Calculated properties

With PBEsol, we obtain for La substituting for Ba in Ba2CaWS6 [I4/m] (1 in 6) (remark: doubtful) a net spin magnetisation per cell of 0.324 Bohr magnetons and a highest spin moment of any atom of 0.072 Bohr magnetons.
Calculations on neutral antisite Si on the Ge sublattice in ordered Si0.5Ge0.5O2 [Cmmm] (in-plane biaxial strain of -2.25%, (001)-oriented ({001} in the tetragonal setting), supercell size 24 atoms, elemental reference states) with MACE-MPA-0 (machine-learned potential) yield a formation energy of -3.17 eV.
With HSE06@PBE, we obtain for the (11-20) surface of GaAlO3 [R3c] (9.8 Å film) an E_vac − E_CBM of 4.43 eV.
With PBE, we obtain for As2BGa (11-20) [R3m] (d_slab = 3.7 Å) a calculated VBM–CBM gap of 1.37 eV.
With WC, we obtain for intermetallic Cu3Ni [Pm-3m] (remark: doubtful: it includes the strain energy of another functional's geometry) a ΔH_mix from the Fm-3m end members Ni and Cu of 25.82 meV per atom.
With mBJ, we obtain for Si on the Ga site (site 3 of 3) in ordered In0.25Ga0.75Se [Cm] (with 16.7% silicon) a calculated widest DOS gap near the Fermi level E_F of 0.874 eV and a calculated occupied-unoccupied gap of 0.000 eV.
With PBE, we obtain for intermetallic TiMnZnPb (110) [Pmm2] (d_slab = 9.4 Å) (remark: doubtful: it includes the strain energy of another functional's geometry) an E_surf of 0.51 J/m^2.
With PBE0@PBE, we obtain for inverse spinel MgGa2O4 [Imma] a calculated widest DOS gap near the Fermi level E_F of 5.157 eV and a calculated occupied-unoccupied gap of 5.157 eV.
With r2SCAN, we obtain for intermetallic RuCo2 (001) [C2/m] (d_slab = 11.4 Å) (remark: doubtful) a work function of 4.31 eV.
With PBE, we obtain for GaAl2N3 (gallium aluminum nitride) [Cm] a volume of 11.0 A^3/atom.
Calculations on a neutral vacancy on the Sb sublattice (next to 3 S and 3 Se) in ordered Sb2S1.5Se1.5 [Pm] (vs. pure elements, 40 atoms/cell) with PET-MAD-S 1.6+D3(BJ) (machine-learned potential) yield a formation energy of 2.47 eV.
With RPBE, we obtain for a (010) thin film of CoB (cobalt monoboride) (about 11 Å thick, with aluminum in place of the outermost boron) a work function of 2.97 eV.
With SevenNet-l3i5+D3(BJ) (machine-learned potential), we obtain for a sheet of InSe [R3m] (2 layers) an energy of cleavage of 0.28 J/m^2.
With PBE, we obtain for In substituting for Pb in MgAu2PbSn2 [R3m] (1 in 4) (remark: doubtful: it includes the strain energy of another functional's geometry) a substitution energy of -0.19 eV.
Calculations on N on the O site in SrCu2O2 (strontium copper oxide) [I41/amd] (with 12.5% nitrogen) with PBE+D3 yield a net spin magnetisation per cell of 0.940 Bohr magnetons and a highest spin moment of any atom of 0.281 Bohr magnetons.
With PBEsol, we obtain for Rb2AgSb (rubidium silver antimonide) [Cmcm] a bulk modulus B_0 of 17 GPa.